Computed values

- perovskite NaSbO$_3$: HSE06@PBE calculated band gap 2.49 eV [lab value: NaSbO3 (ilmenite, R-3): band gap = 3.6 eV]
- Bi2O2S (I4/mmm), (101) surface, 3.6 Å film: PBE+D3(BJ) calculated minimum direct band gap 2.270 eV
- tetragonal CuAgBr$_2$ (P-4m2, tetragonal), neutral point defect $\mathrm{V_{Ag}}$, 32-atom cell, from the pure elements: r2SCAN defect formation enthalpy ΔH$_f$ -0.17 eV
- ZrGeO4 (I41/a), (001) surface, 13.2 Å film: PBEsol E$_{surf}$ 1.09 J/m2
- delta-WN (P-6m2, hexagonal), (11-20) surface plane, 7.2 Å film: PW91 (remark: doubtful: it includes the strain energy of another functional's geometry) E$_{surf}$ 1.74 J/m2
- WC-type NbN, (11-20) surface plane, 5.9 Å film: optB88-vdW (remark: doubtful: it includes the strain energy of another functional's geometry) E$_{surf}$ 3.19 J/m2
- orthorhombic HfZr$_3$CN$_3$ (Amm2, orthorhombic): PBEsol unit cell dimension a 3.229 angstrom, lattice parameter b 6.473 angstrom, cell parameter along the c axis 9.135 angstrom
- hexagonal NbWS$_2$Te$_2$ (P-6m2, hexagonal), point defect $\mathrm{Re_{W}}$, 1 in 4: r²SCAN+rVV10 (remark: doubtful: the cells may differ in a second way, such as a distortion that only some of them made, so their differences needn't come from the stated change) DOS near E$_F$ (about ±0.4 eV) 0.548 states/eV per atom
- rhombohedral MoFePt$_2$Sn$_2$ (R3m, rhombohedral), point defect $\mathrm{Au_{Pt}}$ (next to 3 Fe, 1 Mo and 4 Sn), 1 in 8: PBE M$_{tot}$ per cell 18.37 μ_B, highest spin moment of any atom 3.216 μ_B
- monoclinic GaBAl$_6$N$_8$ (Cm, monoclinic): PBE density 3.622 g/cm^3, average nearest-neighbor distance 1.821 angstrom, unit cell dimension a 11.21 angstrom, lattice parameter b 3.077 angstrom, cell parameter along the c axis 10.67 angstrom, β (conventional cell) 117.9 °
- NaCl-type MgSe: r2SCAN Poisson's ratio (Voigt–Reuss–Hill average) 0.216, polycrystalline longitudinal sound velocity 5.558 km s⁻¹, polycrystalline transverse sound velocity 3.344 km s⁻¹, Debye characteristic temperature from elastic data 403.0 K
- tetragonal TiWO$_4$ (P-42$_1$m, tetragonal), (1 0 0) surface plane, 9.6 Å film: PBE E$_{vac}$ − E$_F$ 5.01 eV